First-principles data

the isolated neutral Sr–Sb diatomic system (lowest electronic state found, classical scattering by the repulsive part of the potential, by centre-of-mass energy) was studied in scalar-relativistic ωB97M-V (remark: not checked against measurements), where its momentum-transfer cross section at 100 eV equals 5.57 Å², its momentum-transfer cross section at 300 eV equals 3.39 Å², its momentum-transfer cross section at 1000 eV equals 1.86 Å² and its momentum-transfer cross section at 3000 eV equals 0.978 Å².

the isolated neutral Ag–Lu diatomic system (lowest electronic state found, classical scattering by the repulsive part of the potential, by centre-of-mass energy) was studied in scalar-relativistic MP2 (remark: not checked against measurements), where its momentum-transfer cross section at 100 eV equals 4.97 Å² and its momentum-transfer cross section at 300 eV equals 3.26 Å².

Within scalar-relativistic MP2, the isolated neutral Rh–Tl diatomic system (lowest electronic state found, classical scattering by the repulsive part of the potential, by centre-of-mass energy) (remark: not checked against measurements; far from CCSD(T), as second order isn't enough) is found to have a momentum-transfer cross section at 100 eV of 5.61 Å².

the isolated neutral Co–Tc diatomic system (lowest electronic state found, classical scattering by the repulsive part of the potential, by centre-of-mass energy) was studied in scalar-relativistic ωB97M-V (remark: not checked against measurements), where its momentum-transfer cross section at 100 eV equals 3.61 Å², its momentum-transfer cross section at 300 eV equals 2.36 Å², its momentum-transfer cross section at 1000 eV equals 1.36 Å² and its momentum-transfer cross section at 3000 eV equals 0.733 Å².

the isolated neutral Fe–Rb diatomic system (lowest electronic state found, classical scattering by the repulsive part of the potential, by centre-of-mass energy) was studied in scalar-relativistic LDA (remark: not checked against measurements), where its momentum-transfer cross section at 100 eV equals 3.73 Å², its momentum-transfer cross section at 300 eV equals 2.36 Å², its momentum-transfer cross section at 1000 eV equals 1.31 Å² and its momentum-transfer cross section at 3000 eV equals 0.661 Å².

the isolated neutral Tc–Hg diatomic system (lowest electronic state found, classical scattering by the repulsive part of the potential, by centre-of-mass energy) was studied in scalar-relativistic ωB97M-V (remark: not checked against measurements), where its momentum-transfer cross section at 100 eV equals 5.46 Å², its momentum-transfer cross section at 300 eV equals 3.51 Å², its momentum-transfer cross section at 1000 eV equals 2.06 Å² and its momentum-transfer cross section at 3000 eV equals 1.16 Å².

Within scalar-relativistic MP2, the isolated neutral Rh–Xe diatomic system (lowest electronic state found, classical scattering by the repulsive part of the potential, by centre-of-mass energy) (remark: not checked against measurements) is found to have a momentum-transfer cross section at 100 eV of 5.38 Å², a momentum-transfer cross section at 300 eV of 3.54 Å², a momentum-transfer cross section at 1000 eV of 2.00 Å² and a momentum-transfer cross section at 3000 eV of 1.09 Å².

the isolated neutral Br–Y diatomic system (lowest electronic state found, classical scattering by the repulsive part of the potential, by centre-of-mass energy) was studied in scalar-relativistic Hartree-Fock (remark: not checked against measurements), where its momentum-transfer cross section at 100 eV equals 5.05 Å², its momentum-transfer cross section at 300 eV equals 3.00 Å², its momentum-transfer cross section at 1000 eV equals 1.53 Å² and its momentum-transfer cross section at 3000 eV equals 0.810 Å².